Compound  Theory  Distance to the nearest Ir atom (at its lowest site) [Å]  Height above the clean surface's outermost atom (at its lowest site) [Å]  Bader charge (at its lowest site) [e]  Magnitude of its Hirshfeld spin moment (at its lowest site) [μB]
single Co adatom on the Ir(110) surface  DFT-PBEsol  2.41  1.14  0.34  1.87